Computed values

We ran r2SCAN on tetragonal BiAmV<sub>2</sub>O<sub>8</sub> (I-4m2) and found that its NN V–O separation is 1.71 Å, its NN Am–O separation is 2.39 Å and its NN Bi–O separation is 2.39 Å.
We ran r2SCAN on SrLaPt2Zn2 (P-3m1) and found that its stiffness coefficient c<sub>11</sub> is 110 GPa, its stiffness coefficient c<sub>12</sub> is 102 GPa, its stiffness coefficient c<sub>13</sub> is 49.9 GPa, its stiffness coefficient c<sub>33</sub> is 69.8 GPa, its stiffness coefficient c<sub>44</sub> is 21.0 GPa and its stiffness coefficient c<sub>14</sub> is -1.4 GPa.